Calculated properties

Crystal, Case, Method, Remark, Binding energy (positive if bound) relative to 2 free H atoms (Fermi level at the VBM of amorphous InGaZnO4) [eV], Binding energy (positive if bound) relative to 2 free H atoms (Fermi level at mid-gap of amorphous InGaZnO4) [eV]
O vacancy with 2 added H near the a-SiO2/a-InGaZnO4 interface (model 2), 1.7 Å into the amorphous SiO2 from interface 1, r2SCAN, one site in one model; includes a wider rearrangement of the stack; the passivant doesn't stay bonded at the defect; an unsure charge correction; its depth differs with its charge; not checked against measurements, 9.68, 8.17